First-principles data

monoclinic AsPS4Sb4 (No. 8) | DFT (PBEsol) | mixing enthalpy with respect to C2/m Sb2AsS2 and C2/m Sb2PS2 4.417 meV per atom